{"formula": "HCOOH* → COOH* + H* step on rhodium(111) carrying 2.5 preadsorbed N,N'-dimethylacetamidinate (Me-amd) ligands per nm²", "case": "1.57 nm² cell, Me-amd: N,N'-dimethylacetamidinate", "xc": "RPBE//rev-vdW-DF2", "remark": "not checked against measurements", "ΔE of reaction with adsorbates at infinite separation [eV]": -0.18}